Simulation summary

r2SCAN predicts that the 193Ir Mössbauer spectrum of YScIr2 in Fm-3m has an Ir isomer shift δ (vs. Ir metal) of 1.16 mm/s and an Ir quadrupole splitting of 0.00 mm/s.
r²SCAN+rVV10 gives AgHf$_{4}$Te$_{8}$ in No. 216 an interband imaginary permittivity ε″ at 0.5 eV of 1.8, an interband imaginary permittivity ε″ at 0.75 eV of 2.2, an interband imaginary permittivity ε″ at 1 eV of 4.4, an interband imaginary permittivity ε″ at 1.25 eV of 6.3, an interband imaginary permittivity ε″ at 1.5 eV of 11 and an interband imaginary permittivity ε″ at 2 eV of 14.
r2SCAN gives RhZnGa in No. 47 a second-order elastic constant C$_{11}$ of 295 GPa, a second-order elastic constant C$_{12}$ of 105 GPa, a second-order elastic constant C$_{13}$ of 77.4 GPa, a second-order elastic constant C$_{22}$ of 267 GPa, a second-order elastic constant C$_{23}$ of 40.0 GPa and a second-order elastic constant C$_{33}$ of 213 GPa.
r²SCAN+rVV10 predicts that PbGeI$_{4}$ in No. 12 has a ΔH$_{f}$ of -0.51 eV per atom.
r2SCAN gives Ho$_{3}$Ir in No. 62 a distance between the nearest holmium and iridium atoms of 2.72 Å.
r2SCAN gives Ca$_{3}$RhIn in No. 69 a shortest In–In distance of 2.80 Å and a distance between the nearest calcium and rhodium atoms of 2.88 Å.
r2SCAN gives In$_{5}$Sn in No. 155 a Re(ε) at 633 nm of -43 and an imaginary part of the relative permittivity at 633 nm of 14.
r2SCAN predicts that the Mössbauer signal from 119Sn nuclei in Pd$_{4}$Au$_{3}$Sn$_{2}$ in No. 12 has a Sn isomer shift relative to CaSnO$_{3}$ or SnO$_{2}$ of 1.64 mm/s, a Sn quadrupole splitting of -0.71 mm/s, a V$_{zz}$(Sn) of 7.96 ×10²¹ V/m² and an EFG asymmetry parameter η at the Sn site of 0.66.
r2SCAN gives Y$_{4}$CAsSe$_{2}$ in No. 10 a CIELAB lightness of 63, a color coordinate a* of -4, a b* of 5 and a colour coordinate C* (CIELAB) of 7.
r²SCAN+rVV10 gives C$_{6}$H$_{8}$BrNO in No. 14 an absolute value of the nuclear quadrupole coupling constant of nitrogen of 1.19 MHz, a highest-frequency N NQR line of 0.953 MHz, a V$_{zz}$(Br) of 6.04 ×10²¹ V/m², an EFG asymmetry parameter η at the Br site of 0.59, an absolute value of the nuclear quadrupole coupling constant of bromine of 45.1 MHz and a highest-frequency Br NQR line of 23.8 MHz.
r²SCAN+U gives tetragonal FeMoO₄F in P4/nmm a pressure coefficient of the band gap dE_g/dP of -6.9 meV/GPa, a theoretical band gap volume deformation potential of 0.67 eV, a theoretical rate of change of the minimum vertical gap with the natural logarithm of volume of 0.67 eV, a slope of ln(magnetic moment) vs. ln(volume) of 0.09 and a bulk modulus of 97.6 GPa.
r²SCAN+rVV10 predicts that C14H16B2F4N4 in P21/c has an electron mass 3° off the c-axis of 0.98 m0, a m$_{e}$* along b of 12 m0 and a CB effective mass m$_{e}$* at 3° from the a* direction of 15 m0.
r2SCAN predicts that Ta$_{4}$Ru$_{5}$Ge in No. 123 has an interband imaginary permittivity ε″ at 0.5 eV of 110, an interband imaginary permittivity ε″ at 0.75 eV of 42, an interband imaginary permittivity ε″ at 1 eV of 23, an interband imaginary permittivity ε″ at 1.25 eV of 24, an interband imaginary permittivity ε″ at 1.5 eV of 21 and an interband imaginary permittivity ε″ at 2 eV of 21.
r²SCAN shifted to the HSE06 gap predicts that RbIrTeO$_{6}$ in No. 149 has a theoretical optical absorption onset relative to E$_{g}$ of 0.15 eV, a threshold energy for direct absorption of 10 per micrometer of 1.81 eV, an α$_{dir}$(589 nm) of 18 per μm and a maximum theoretical PV efficiency for a 0.5-micrometer-thick absorber (direct absorption only) of 20.4 %.
r²SCAN+rVV10 predicts that Sr$_{6}$AsP$_{2}$ in No. 58 has an As 4s orbital occupancy per atom of 1.8, a centroid of the occupied As 4s PDOS (E$_{F}$ = 0) of -10.18 eV, an As 4p orbital occupancy per atom of 5.0, a centroid of the occupied As 4p PDOS (E$_{F}$ = 0) of -2.08 eV, a P 3p orbital occupancy per atom of 5.0 and a centroid of the occupied P 3p PDOS (E$_{F}$ = 0) of -2.17 eV.
r2SCAN predicts that Rh in No. 63 has an avg. Bader vol. (Rh) of 13.9 Å^3.